Calculated properties

HSE06+D3 predicts that InGaN2 [I-42d, No. 122] has a ΔEf of -0.3 eV atom⁻¹.

r2SCAN+rVV10 predicts that Cd4TeSe2S [I-42m, No. 121] has a ΔEf of -0.7 eV atom⁻¹.

r2SCAN predicts that LaNi2Si2 [I4/mmm, No. 139] has a ΔEf of -0.8 eV atom⁻¹.

r2SCAN predicts that Y2SiSe [Cmcm, No. 63] has a ΔEf of -1.5 eV atom⁻¹.

r2SCAN predicts that Sc2TcGe2 [C2/m, No. 12] has a ΔEf of -0.7 eV atom⁻¹.

r2SCAN predicts that Zr4GeN2 [Cmcm, No. 63] has a ΔEf of -1.4 eV atom⁻¹.

r2SCANh predicts that Zn3Mo2O9 [P21/m, No. 11] has a ΔEf of -1.9 eV atom⁻¹.

r2SCAN+rVV10 gives stannite Cu2ZnSiTe4 [I-42m] a ΔEf of -0.2 eV atom⁻¹.

r2SCAN predicts that La2Al7 [C2/m, No. 12] has a ΔEf of -0.4 eV atom⁻¹.

r2SCAN+rVV10 predicts that FeTaSe3 [P21/m, No. 11] has a ΔEf of -0.7 eV atom⁻¹.

r2SCAN+U gives olivine magnesium orthogermanate a ΔEf of -2.6 eV atom⁻¹.

r2SCAN gives MgZr(BO3)2 [R-3, No. 148] a ΔEf of -3.0 eV atom⁻¹.

r2SCAN predicts that TiSi2O6 [C2/c, No. 15] has a ΔEf of -3.1 eV atom⁻¹.

r2SCAN gives Sc3Ni2Ga9 [Immm, No. 71] a ΔEf of -0.5 eV atom⁻¹.

r2SCAN gives SrMnSb2 [P4/nmm] a ΔEf of -0.8 eV atom⁻¹.

r2SCANh predicts that Cu2MgSiS4 [I-42m] has a ΔEf of -0.9 eV atom⁻¹.

r2SCAN predicts that MnZn2Ga [P4/mmm] has a ΔEf of -0.1 eV atom⁻¹.

r2SCAN predicts that YRhGe2 [Immm, No. 71] has a ΔEf of -0.9 eV atom⁻¹.

r2SCAN gives Ba2Pd3Sb4 [I4/mmm, No. 139] a ΔEf of -0.8 eV atom⁻¹.

r2SCAN+rVV10 predicts that CaGa2O4 [P21] has a ΔEf of -2.5 eV atom⁻¹.

r2SCAN+rVV10 predicts that HfTiCN [R3m] has a ΔEf of -1.5 eV atom⁻¹.

PBEsol gives A15 V3Si [Pm-3n] a ΔEf of -0.5 eV atom⁻¹. Measurements on it find a formation enthalpy of -150.7 kJ/mol (cubic).

r2SCAN+rVV10 predicts that TaW3 [Immm, No. 71] has a ΔEf of -0.1 eV atom⁻¹.

r2SCAN predicts that KNd2S3 [P63/mmc, No. 194] has a ΔEf of -2.2 eV atom⁻¹.

r2SCAN gives barium diuranate (BaU2O7) [I41/amd, No. 141] a ΔEf of -3.4 eV atom⁻¹. Experiment gives it a formation enthalpy of -3237.2 kJ/mol (298.15 K, solution calorimetry).

r2SCAN gives GdZn3N3 [P63/mmc, No. 194] a ΔEf of -0.6 eV atom⁻¹.

r2SCAN gives Si2TeSe [R-3m, No. 166] a ΔEf of 0.2 eV atom⁻¹.

r2SCAN gives Sc2Rh3Zn [P-3m1, No. 164] a ΔEf of -0.9 eV atom⁻¹.

r2SCAN predicts that K2Pb2Ti2O7 [P-3, No. 147] has a ΔEf of -2.4 eV atom⁻¹.

r2SCAN+rVV10 predicts that Ca2ZrN2 [P-3m1, No. 164] has a ΔEf of -1.4 eV atom⁻¹.

r2SCAN predicts that PbNb6Te8 [P-3] has a ΔEf of -0.5 eV atom⁻¹.

r2SCAN predicts that Sr2BeO3 [Cmce, No. 64] has a ΔEf of -3.0 eV atom⁻¹.